Ba2 O6 Sr1 Te1 in R-3 was studied in HSE, where its computed smallest valence-to-conduction band separation at the same k-point equals 5.54 eV, its mass per unit volume equals 6.15 g/cc and its signed distance to the hull of all other phases (positive above) equals -48 meV/atom.
Ac1 I3 in Cmcm was studied in r²SCAN+rVV10, where its computed smallest valence-to-conduction band separation at the same k-point equals 2.83 eV.